First-principles data

Compound & Space group & Functional & Result \\
\hline
Mg3Zn2Se5 & C2/m & MACE-MPA-0 (machine-learned potential) & Voigt–Reuss–Hill shear modulus 38.17 GPa; Young's modulus E in the Hill approximation 95.79 GPa \\
Zn₂HgS₃ & P3m1, #156 & WC & average electron effective mass 0.09 m0 \\